1. PdSn6Bi2 (space group P-62m): r2SCAN+rVV10 per-atom electron population of the occupied Pd(4d) states 9.3, Pd 4d-band center vs. EF (occupied states) -3.84 eV, per-atom electron population of the occupied Sn(5s) states 1.7, Sn 5s-band center vs. EF (occupied states) -6.60 eV, per-atom electron population of the occupied Sn(5p) states 2.3, Sn 5p-band center vs. EF (occupied states) -3.28 eV
2. orthorhombic Ag2MnSbSe4 (space group Pmn2_1): r2SCAN+rVV10 per-atom electron population of the occupied Sb(5p) states 2.5, per-atom electron population of the occupied Se(4p) states 4.7, Se 4p-band center vs. EF (occupied states) -3.21 eV